Calculated properties

bare Ir(111), surface Ir atom (bonded to 9 Ir, and to 2 C of the adsorbate; 0.2 Å above the adsorbate-free surface's top heavy atom; one of 2 alike) beside the adsorbed product of the step Ru(EtCp)2 → Ru(EtCp)* + EtCp*, coverage 0.98 per nm² / r2SCAN on r2SCAN+rVV10 geometries (remark: the product may have lower forms) / atoms-in-molecules (AIM) charge on Ir in the ground state 0.06 e / Bader charge of Ir with the core hole (hole charge included) -0.10 e
an extra Ir atom in amorphous Y2O3, charge -1, mean over cells' lowest sites / r²SCAN (remark: a learned potential made the glass) / Bader effective charge of Ir, positive for electron loss -0.67 e / total spin moment of the cell 0.0 μB
Ir atom inserted into amorphous TiO₂, charge +3, mean over cells / r²SCAN (remark: a learned potential made the glass) / atoms-in-molecules charge of Ir at the migration TS 1.34 e / total magnetic moment at the transition state of migration 0.0 μB / nearest-neighbor distance of Ir at the transition state of migration 1.87 Å / transition-state strain energy of the glass matrix for migration 5.89 eV
Ni₂Si (Pnma), Ir-on-Ni substitution, the lowest of the inequivalent sites / r²SCAN / QTAIM atomic charge q(Ir) -1.27 e / Ir site moment, m(Ir) 0 μB / defect relaxation volume 5.1 Å³ / shortest Ir-Si interatomic distance 2.38 Å / shortest Ir-Ni interatomic distance 2.61 Å
Mo (Im-3m), Ir migration by the vacancy mechanism, on Mo's site, paired with a vacancy of Mo / r²SCAN / net Bader charge of the Ir atom in the transition state -1.44 e / transition-state iridium magnetic moment 0 μB / saddle-point relaxation volume -7.6 Å³ / shortest Ir-Mo interatomic distance at the saddle point 2.66 Å